We ran rev-vdW-DF2 on oxygen adatom on N(CH3)2-precovered molybdenum (110) (2.7 × 10¹⁴ N(CH3)2 per cm²) (1.12 nm² cell) and found that its shortest bond from adsorbate O to surface Mo is 2.04 Å.